DFT results

At the rev-vdW-DF2 with HSE06 band edges level, As on Al's site in alpha-AlF3 [R-3c] (with the pure elements as reservoirs) (remark: not checked against measurements) shows a defect formation energy E^f for a mid-gap Fermi level of 7.34 eV and an energetically most favorable charge state, Fermi level halfway between VBM and CBM of 0.00 e.
At the DFT-HSE06 level, gallium substituting for silicon in sinoite (Si2ON2) (chemical potentials referenced to the elemental phases) (remark: a lower state may be missing; not checked against measurements) shows a defect formation energy E^f for a mid-gap Fermi level of 2.27 eV, an energetically most favorable charge state, Fermi level halfway between VBM and CBM of -1 e, an E_form at the VBM (q = +1) of 4.72 eV, an E_form at the VBM (q = 0) of 4.79 eV, an E_form at the VBM (q = -1) of 5.57 eV and an E_form at the VBM (q = -3) of 18.05 eV.
At the rev-vdW-DF2 with HSE06 band edges level, F on Te's site in rhombohedral Sb2Te3 [R-3m] (on the 3a site with 6 Sb neighbours at a mean 3.16 Å, with the pure elements as reservoirs) (remark: an unsure finite-size correction; not checked against measurements) shows a defect formation energy E^f for a mid-gap Fermi level of -1.82 eV and an energetically most favorable charge state, Fermi level halfway between VBM and CBM of 1 e.
According to DFT-HSE06, the boron interstitial in wurtzite ZnO [P6_3mc, #186] (chemical potentials referenced to the elemental phases) (remark: a lower state may be missing; not checked against measurements) has a defect formation energy E^f for a mid-gap Fermi level of -1.17 eV, an energetically most favorable charge state, Fermi level halfway between VBM and CBM of 3 e and an E_form at the VBM (q = +3) of -4.99 eV.
At the r2SCAN with HSE06 band edges level, boron substituting for nitrogen in monoclinic Al7GaN8 [Cm, #8] (ordered alloy, site 4b, coordination 3 Al + 1 Ga, mean host bond length 1.90 Å, pure-element chemical potentials) (remark: not checked against measurements) shows a defect formation energy E^f for a mid-gap Fermi level of 6.88 eV and an energetically most favorable charge state, Fermi level halfway between VBM and CBM of 0.00 e.
At the DFT-HSE06 level, lithium substituting for cadmium in zinc blende CdS (chemical potentials referenced to the elemental phases) (remark: not checked against measurements) shows a defect formation energy E^f for a mid-gap Fermi level of -0.07 eV, an energetically most favorable charge state, Fermi level halfway between VBM and CBM of -1 e, an E_form at the VBM (q = +1) of 0.14 eV and an E_form at the VBM (q = -1) of 0.98 eV.
At the DFT-HSE06 level, gallium substituting for boron in monoclinic Al7BN8 [Cm, #8] (ordered structure, atoms exchanged with the bulk elements) (remark: not checked against measurements) shows a defect formation energy E^f for a mid-gap Fermi level of -0.91 eV, an energetically most favorable charge state, Fermi level halfway between VBM and CBM of 0.00 e and an E_form at the VBM (q = 0) of -0.91 eV.
According to rev-vdW-DF2 with HSE06 band edges, W on Ti's site in rutile TiO2 [P42/mnm] (with the pure elements as reservoirs) (remark: not checked against measurements) has a defect formation energy E^f for a mid-gap Fermi level of 1.46 eV and an energetically most favorable charge state, Fermi level halfway between VBM and CBM of 2 e.
At the rev-vdW-DF2 with HSE06 band edges level, niobium substituting for indium in zinc blende InP [F-43m, #216] (chemical potentials referenced to the elemental phases) (remark: not checked against measurements) shows a defect formation energy E^f for a mid-gap Fermi level of 1.05 eV and an energetically most favorable charge state, Fermi level halfway between VBM and CBM of 1 e.
At the rev-vdW-DF2 with HSE06 band edges level, antimony substituting for zirconium in zircon-type ZrSiO4 (chemical potentials referenced to the elemental phases) (remark: not checked against measurements) shows a defect formation energy E^f for a mid-gap Fermi level of 8.16 eV and an energetically most favorable charge state, Fermi level halfway between VBM and CBM of -1 e.
At the rev-vdW-DF2 with HSE06 band edges level, the carbon interstitial in molybdenite (MoS2) [P6_3/mmc, #194] (chemical potentials referenced to the elemental phases) (remark: a lower state may be missing; not checked against measurements) shows a defect formation energy E^f for a mid-gap Fermi level of 3.47 eV and an energetically most favorable charge state, Fermi level halfway between VBM and CBM of -1 e.
According to rev-vdW-DF2 with HSE06 band edges, the hydrogen interstitial in orthorhombic ZrHfO4 [Cmmm, #65] (chemical potentials referenced to the elemental phases) (remark: a lower state may be missing; not checked against measurements) has a defect formation energy E^f for a mid-gap Fermi level of 0.04 eV and an energetically most favorable charge state, Fermi level halfway between VBM and CBM of 1 e.
At the rev-vdW-DF2 with HSE06 band edges level, molybdenum substituting for aluminum in CuAu-ordered AlGaAs2 (ordered structure, atoms exchanged with the bulk elements) (remark: not checked against measurements) shows a defect formation energy E^f for a mid-gap Fermi level of 3.26 eV and an energetically most favorable charge state, Fermi level halfway between VBM and CBM of 0.00 e.
According to r2SCAN+rVV10 with HSE06 band edges, germanium substituting for arsenic in monoclinic As2Se3 [C2/m, #12] (4i lattice site bonded to 6 Se, mean bond length 2.68 Å, formation energies referenced to the elements in their standard phases) (remark: not checked against measurements) has a defect formation energy E^f for a mid-gap Fermi level of 0.01 eV and an energetically most favorable charge state, Fermi level halfway between VBM and CBM of -1 e.
At the r2SCAN with HSE06 band edges level, the ruthenium interstitial in monoclinic ZrO2 [P2_1/c, #14] (chemical potentials referenced to the elemental phases) (remark: a lower state may be missing; not checked against measurements) shows a defect formation energy E^f for a mid-gap Fermi level of 3.52 eV and an energetically most favorable charge state, Fermi level halfway between VBM and CBM of 2 e.
At the r2SCAN with HSE06 band edges level, tungsten substituting for zirconium in rhombohedral TiZrPb2O6 [R3m, #160] (chemical potentials referenced to the elemental phases) (remark: not checked against measurements) shows a defect formation energy E^f for a mid-gap Fermi level of 3.07 eV and an energetically most favorable charge state, Fermi level halfway between VBM and CBM of 2 e.
According to rev-vdW-DF2 with HSE06 band edges, iron at a substitutional site in Ge-I (chemical potentials referenced to the elemental phases) (remark: an unsure finite-size correction; not checked against measurements) has a defect formation energy E^f for a mid-gap Fermi level of 1.73 eV and an energetically most favorable charge state, Fermi level halfway between VBM and CBM of -1 e.
According to rev-vdW-DF2 with HSE06 band edges, gallium substituting for silicon in beta-Si3N4 (chemical potentials referenced to the elemental phases) (remark: not checked against measurements) has a defect formation energy E^f for a mid-gap Fermi level of 1.70 eV and an energetically most favorable charge state, Fermi level halfway between VBM and CBM of -1 e.
At the r2SCAN+rVV10 with HSE06 band edges level, hydrogen substituting for selenium in cristobalite-like GeSe2 [I-42d, #122] (chemical potentials referenced to the elemental phases) (remark: not checked against measurements) shows a defect formation energy E^f for a mid-gap Fermi level of 1.40 eV and an energetically most favorable charge state, Fermi level halfway between VBM and CBM of -1 e.
According to r2SCAN with HSE06 band edges, tantalum substituting for indium in wurtzite InN [P6_3mc, #186] (chemical potentials referenced to the elemental phases) (remark: an unsure finite-size correction; not checked against measurements) has a defect formation energy E^f for a mid-gap Fermi level of -5.02 eV and an energetically most favorable charge state, Fermi level halfway between VBM and CBM of 2 e.
According to r2SCAN+rVV10 with HSE06 band edges, tin substituting for phosphorus in cubic In4AsP3 [P-43m, #215] (ordered structure, atoms exchanged with the bulk elements) (remark: not checked against measurements) has a defect formation energy E^f for a mid-gap Fermi level of 1.94 eV and an energetically most favorable charge state, Fermi level halfway between VBM and CBM of -1 e.
At the r2SCAN with HSE06 band edges level, lithium substituting for carbon in 4H-SiC (Wyckoff site 2a, coordination number 4 with Si ligands, mean distance 1.89 Å, each chemical potential equal to the energy per atom of the pure element) (remark: not checked against measurements) shows a defect formation energy E^f for a mid-gap Fermi level of 5.97 eV and an energetically most favorable charge state, Fermi level halfway between VBM and CBM of 2 e.
According to rev-vdW-DF2 with HSE06 band edges, nitrogen substituting for sulfur in 1T-HfS2 (chemical potentials referenced to the elemental phases) (remark: not checked against measurements) has a defect formation energy E^f for a mid-gap Fermi level of 1.03 eV and an energetically most favorable charge state, Fermi level halfway between VBM and CBM of -1 e.
According to r2SCAN with HSE06 band edges, the lithium interstitial in c-BN (chemical potentials referenced to the elemental phases) (remark: a lower state may be missing; not checked against measurements) has a defect formation energy E^f for a mid-gap Fermi level of 4.47 eV and an energetically most favorable charge state, Fermi level halfway between VBM and CBM of 1 e.
According to rev-vdW-DF2 with HSE06 band edges, interstitial Pd in 2H-WSe2 [P63/mmc] (with the pure elements as reservoirs) (remark: a lower state may be missing; not checked against measurements) has a defect formation energy E^f for a mid-gap Fermi level of 1.61 eV and an energetically most favorable charge state, Fermi level halfway between VBM and CBM of 0.00 e.
At the r2SCAN with HSE06 band edges level, zirconium substituting for magnesium in cubic Zn7MgSe8 [F-43m, #216] (ordered structure, atoms exchanged with the bulk elements) (remark: not checked against measurements) shows a defect formation energy E^f for a mid-gap Fermi level of 0.93 eV and an energetically most favorable charge state, Fermi level halfway between VBM and CBM of 2 e.
According to r2SCAN with HSE06 band edges, molybdenum substituting for gallium in monoclinic Ga2O3 (4i lattice site bonded to 4 O, mean bond length 1.85 Å, formation energies referenced to the elements in their standard phases) (remark: not checked against measurements) has a defect formation energy E^f for a mid-gap Fermi level of 0.46 eV and an energetically most favorable charge state, Fermi level halfway between VBM and CBM of 2 e.
According to rev-vdW-DF2 with HSE06 band edges, arsenic substituting for molybdenum in 2H-MoTe2 (chemical potentials referenced to the elemental phases) (remark: not checked against measurements) has a defect formation energy E^f for a mid-gap Fermi level of 2.80 eV and an energetically most favorable charge state, Fermi level halfway between VBM and CBM of -1 e.
At the rev-vdW-DF2 with HSE06 band edges level, interstitial Ru in zinc-blende ZnSe [F-43m] (with the pure elements as reservoirs) (remark: a lower state may be missing; not checked against measurements) shows a defect formation energy E^f for a mid-gap Fermi level of 3.54 eV and an energetically most favorable charge state, Fermi level halfway between VBM and CBM of 1 e.
According to DFT-HSE06, B on Al's site in AlSb [F-43m] (with the pure elements as reservoirs) (remark: not checked against measurements) has a defect formation energy E^f for a mid-gap Fermi level of 2.16 eV, an energetically most favorable charge state, Fermi level halfway between VBM and CBM of 0.00 e and an E_form at the VBM (q = 0) of 2.16 eV.
At the DFT-HSE06 level, Sr on Ti's site in rhombohedral BaTiO3 [R3m] (with the pure elements as reservoirs) (remark: a hybrid suits this metal reservoir poorly; not checked against measurements) shows a defect formation energy E^f for a mid-gap Fermi level of 4.73 eV, an energetically most favorable charge state, Fermi level halfway between VBM and CBM of -2 e, an E_form at the VBM (q = -1) of 8.34 eV and an E_form at the VBM (q = -2) of 9.02 eV.
At the rev-vdW-DF2 with HSE06 band edges level, the carbon interstitial in c-Si (chemical potentials referenced to the elemental phases) (remark: a lower state may be missing; not checked against measurements) shows a defect formation energy E^f for a mid-gap Fermi level of 3.56 eV and an energetically most favorable charge state, Fermi level halfway between VBM and CBM of 0.00 e.